r2SCAN run on Ta2NbN3 (space group P63/mmc), neutral Ta vacancy, 48-atom cell finished: mean density of states in a window of roughly ±0.4 eV centred on EF = 0.296 states/eV per atom
r2SCAN run on hexagonal ZnMoN2(11-20) (space group P6_3mc), 5.8 Å film finished: average nearest-neighbor distance = 1.928 Å, distance between the top and bottom atomic planes of the slab = 4.410 Å, separation of the closest pair of atoms = 1.837 Å
r2SCAN run on tetragonal Mg2CuGaS4 (space group I-42m) finished: computed widest band gap in the vicinity of the Fermi level = 2.056 eV, computed highest occupied to lowest unoccupied eigenvalue gap = 2.056 eV
LDA run on Rh2Co, (0001)-oriented film, about 13 Å thick ({111} on the underlying cubic axes), with Ag for the outermost Rh finished: workfunction = 5.21 eV